DFT results

Crystal	System	Method	Remark	Result
bare C54-TiSi2(001)	reaction MoCl5 → MoCl4* + Cl* at a full inhibitor layer of bis(dimethylamino)dimethylsilane (bound by SiMe2(NMe2)2 → SiC4H12N* + C2H6N*; 1.3 per nm²), less one molecule per cell,, 1.57 nm² cell	r2SCAN+rVV10	its electronic state is in doubt; the slab has a lower form	Bader charge of the reacting Ti atom at the transition state 1.38 e; Bader charge of the reacting Si atom at the transition state -0.42 e; Bader charge of the reacting Mo atom at the transition state 1.16 e; Bader charge of the reacting Cl atom at the transition state -0.65 e
bare TiN(100) slab	reaction MoCl5 → MoCl4* + Cl* at a full inhibitor layer of 1,3-diisopropylimidazol-2-ylidene (bound by IiPr → C9H15N2* + ½ H2; 1.7 per nm²), less one molecule per cell,, 1.78 nm² cell	r2SCAN+rVV10	its electronic state is in doubt	Bader charge of the reacting Ti atom at the transition state 1.78 e; Bader charge of the reacting Mo atom at the transition state 1.36 e; Bader charge of the reacting Cl atom at the transition state -0.70 e
bare TiC(100) slab	reaction Ru(EtCp)2 → C14H17Ru* + H* (by C-H scission; Ru(EtCp)2 = bis(ethylcyclopentadienyl)ruthenium) at a full inhibitor layer of butanethiol (bound by BuSH → C4H9S* + H*; 2.5 per nm²), 1.21 nm² cell	r2SCAN+rVV10	an unconfirmed saddle	Bader charge of the reacting Ti atom at the transition state 1.75 e; Bader charge of the reacting H atom at the transition state 0.02 e